First-principles data

compound	system	method	remark	ferroelectric switching energy barrier [meV per formula unit]
AlN in the B4 (wurtzite) structure	(0001) film at +3% biaxial strain, uniform polarization reversal through the layered hexagonal structure	LDA	not checked against measurements	182.8